When SrMg2O3 [Immm] is calculated with r²SCAN0, the calculated smallest direct band-gap energy Eg,dir is 6.27 eV, the crystallographic density Dx is 4.25 g/cc and the energy relative to competing phases is 74 meV/atom.
When Be2PoTe [I-42d] is calculated with HSE, the calculated smallest direct band-gap energy Eg,dir is 2.36 eV, the crystallographic density Dx is 6.25 g/cc and the energy relative to competing phases is 3 meV/atom.
We ran HSE06+D3 on SnSbSeSF [C2/m] and found that its calculated smallest direct band-gap energy Eg,dir is 1.21 eV, its calculated band gap including spin-orbit coupling is 1.16 eV, its crystallographic density Dx is 5.58 g/cc and its energy relative to competing phases is 36 meV/atom.
We ran HSE on Ga8Te7Se5 [P1] and found that its calculated smallest direct band-gap energy Eg,dir is 1.48 eV.
When Ag3B5O9 [P-6m2] is calculated with r²SCAN, the calculated smallest direct band-gap energy Eg,dir is 1.15 eV.
When Ga2MoO6 [P4_2/mnm] is calculated with HSE, the calculated smallest direct band-gap energy Eg,dir is 2.00 eV.
When CuBe3CoO5 [R3m] is calculated with r²SCAN+U, the calculated smallest direct band-gap energy Eg,dir is 2.96 eV.
When PbCoSiO4 [P2_1] is calculated with r²SCAN+U, the calculated smallest direct band-gap energy Eg,dir is 3.23 eV.
We ran HSE on CsBaP [P4/nmm] and found that its calculated smallest direct band-gap energy Eg,dir is 1.75 eV and its calculated band gap including spin-orbit coupling is 1.72 eV.
We ran r²SCAN+U on In2Mo2O7 [I-4] and found that its calculated smallest direct band-gap energy Eg,dir is 1.29 eV and its calculated band gap including spin-orbit coupling is 1.21 eV.
When AlTiO3 [R32] is calculated with HSE, the calculated smallest direct band-gap energy Eg,dir is 1.23 eV.
We ran HSE on ZnInAl3As4Se [R3m] and found that its calculated smallest direct band-gap energy Eg,dir is 1.66 eV.
When CuCdMnPtO6 [Pmma] is calculated with HSE, the calculated smallest direct band-gap energy Eg,dir is 1.61 eV.
We ran HSE on Ge4Te3Se [R3m] and found that its calculated smallest direct band-gap energy Eg,dir is 0.48 eV.
We ran HSE on In2VTe4 [P-3m1] and found that its calculated smallest direct band-gap energy Eg,dir is 1.13 eV.
We ran HSE on NaLaAg2(BO3)2 [P2_1/c] and found that its calculated smallest direct band-gap energy Eg,dir is 3.61 eV, its crystallographic density Dx is 5.19 g/cc and its energy relative to competing phases is 56 meV/atom.
When zinc-blende Sn0.5Si0.5 is calculated with HSE, the calculated smallest direct band-gap energy Eg,dir is 1.32 eV, the calculated band gap including spin-orbit coupling is 0.97 eV, the crystallographic density Dx is 4.49 g/cc and the energy relative to competing phases is 146 meV/atom.
We ran HSE on BeAlB [F-43m] and found that its calculated smallest direct band-gap energy Eg,dir is 2.96 eV, its crystallographic density Dx is 2.58 g/cc and its energy relative to competing phases is -45 meV/atom.
When (SF3)(BF4) [P2_13] is calculated with HSE06+D3, the calculated smallest direct band-gap energy Eg,dir is 7.77 eV, the crystallographic density Dx is 2.21 g/cc and the energy relative to competing phases is 9 meV/atom.
We ran HSE on Rh2TeO6 [P4_2/mnm] and found that its calculated smallest direct band-gap energy Eg,dir is 1.71 eV and its calculated band gap including spin-orbit coupling is 1.50 eV.
When Ag2MgGeTe4 [I-4] is calculated with HSE, the calculated smallest direct band-gap energy Eg,dir is 1.15 eV, the crystallographic density Dx is 5.32 g/cc and the energy relative to competing phases is -4 meV/atom.
We ran r²SCAN+rVV10 on BaSrSnS3 [P3m1] and found that its calculated smallest direct band-gap energy Eg,dir is 1.89 eV.
We ran HSE on ZrSnF6 [R-3] and found that its calculated smallest direct band-gap energy Eg,dir is 5.38 eV and its calculated band gap including spin-orbit coupling is 5.32 eV.
When DyInI3Br [P2_1/c] is calculated with HSE (remark: 4f levels left out), the calculated smallest direct band-gap energy Eg,dir is 3.39 eV and the calculated band gap including spin-orbit coupling is 3.28 eV.